Q: What does r2SCAN+rVV10 give for Pr-doped tetragonal (P42/nmc) HfO$_{2}$ with Pr on 12.5% of cation sites and compensating vacancies on 3.12% of O sites (unstressed, disorder represented by a single Hf$_{28}$Pr$_{4}$O$_{62}$ quasirandom cell) (remark: the tetragonal cell is distorted, and is tetragonal only on average)?
A: The mean Pr charge state from Bader partitioning, positive for electron loss is 2.22 e, the mean Hf charge state from Bader partitioning, positive for electron loss is 2.73 e and the mean O charge state from Bader partitioning, positive for electron loss is -1.38 e.